DFT results

tetragonal CdMgS8Zn6 in No. 111 was studied in hybrid DFT (HSE06), where its calculated maximum gap around the Fermi energy equals 3.255 eV and its calculated gap between the highest occupied and lowest unoccupied levels equals 3.255 eV. Within hybrid DFT (HSE06), palladium on the tungsten site (site 1 of 2) in gamma-O3W (1 in 8) (remark: doubtful) is found to have a calculated maximum gap around the Fermi energy of 1.817 eV, a total spin magnetic moment of the cell of 0.500 Bohr magnetons and a maximum spin magnetic moment on a single atom of 0.118 Bohr magnetons. In the lab, undoped O3W (P21/c) shows a band gap of 2.76 eV. Within hybrid DFT (HSE06), a neutral rubidium-site vacancy in monoclinic Cd2ORb2Se2 in No. 12 (28-atom cell) is found to have a calculated maximum gap around the Fermi energy of 2.400 eV and a calculated gap between the highest occupied and lowest unoccupied levels of 0.000 eV. Selenium on the arsenic site (4-fold site) in hexagonal AlAs4Ca3Na3 in No. 186 (1 in 16) was studied in MS0, where its calculated maximum gap around the Fermi energy equals 1.362 eV and its calculated gap between the highest occupied and lowest unoccupied levels equals 0.000 eV. Within evGW0@r2SCAN, selenium on the germanium site in tetragonal As2GeMg in No. 122 (1 in 8) is found to have a calculated maximum gap around the Fermi energy of 0.668 eV and a calculated gap between the highest occupied and lowest unoccupied levels of 0.668 eV. Indium on the aluminum site in tetragonal Al2MgSe4 in No. 111 (1 in 8) was studied in DSH, where its calculated maximum gap around the Fermi energy equals 3.492 eV and its calculated gap between the highest occupied and lowest unoccupied levels equals 3.492 eV. Within DD-RSH-CAM, triclinic Al2As5Ga4P in No. 1 is found to have a calculated maximum gap around the Fermi energy of 1.833 eV and a calculated gap between the highest occupied and lowest unoccupied levels of 1.833 eV. Within hybrid DFT (HSE06), a neutral Se vacancy (site 5 of 5) in a sheet of TiSn4Se10 (30-atom cell) is found to have a calculated maximum gap around the Fermi energy of 0.283 eV and a calculated gap between the highest occupied and lowest unoccupied levels of 0.000 eV.